germanium-antimony-tellurium-selenium glass (15 at.% Ge, 22 at.% Sb, 13 at.% Te and 50 at.% Se) by r²SCAN (remark: a learned potential made the glass) -> static dielectric constant 18.1
Si₂₇.₅B₁₂.₄O₃₃.₁N₂₇ glass by r²SCAN (remark: a learned potential made the glass) -> static dielectric constant 5.32
antimony-selenium glass (5 at.% Sb and 95 at.% Se) by r²SCAN (remark: a learned potential made the glass) -> static dielectric constant 9.17
germanium-tellurium-selenium glass (46 at.% Ge, 5 at.% Te and 49 at.% Se) by r²SCAN (remark: a learned potential made the glass) -> static dielectric constant 18.5